DFT results

We ran DFT (PBEsol) on interstitial chlorine in 4H-CSi (in the lowest form on its migration path) (remark: not checked against measurements) and found that its ΔV_rel (q = +1, EF = EV) is 16.4 Å3 and its relaxation volume for q = +1, EF at the CBM is 16.6 Å3.

When an O atom (neighbours In at 2.04 Å (which has 5 O), In at 2.12 Å (6 O), In at 2.13 Å (5 O); 2.6 Å from the defect) at an O vacancy (charge +2; the missing O was bonded to 4 In; nearest metals In at 2.3 Å, In at 2.5 Å, In at 2.5 Å, In at 2.6 Å and In at 3.1 Å) in amorphous In2O3 (a-In2O3) is calculated with r2SCAN with a full core hole (remark: such values missed their lab check; a learned potential made the glass), the ΔE_onset (O K-edge XAS, relative to the same atom without the defect) is -0.37 eV and the O K-edge XAS centroid shift vs. the same atom in the defect-free structure is -0.19 eV.

We ran r2SCAN+rVV10//rev-vdW-DF2 on splitting of SiHOC(CH3)(CHC(CH3)(O))* on Ni(111) into co-product adsorbates acetylacetonate (acac*) and SiH* (acac: acetylacetonate) (remark: the same calculation in rev-vdW-DF2 missed its lab check) and found that its ETS − EIS, with the adsorbed reactant as initial state is 0.71 eV.

When F on O's site next to Ge on Si's site in α-quartz SiO2 [P3221] (charge 0, C1 symmetry) is calculated with r2SCAN meta-GGA, the F–Si bond length at the defect is 1.574 Å and the net spin magnetic moment is 1 Bohr magnetons.